rhombohedral Mg3Zn4O7 [R3m], neutral vacancy on the Mg sublattice (V_Mg) (site 2 of 3), 42-site supercell / GGA-PBE / average nearest-neighbor outward relaxation at the defect site 0.327 Å / largest host-atom relaxation distance 0.331 Å
B1 lithium fluoride, neutral vacancy on the Li sublattice (V_Li), 32-site supercell / r²SCAN / average nearest-neighbor outward relaxation at the defect site 0.087 Å / largest host-atom relaxation distance 0.087 Å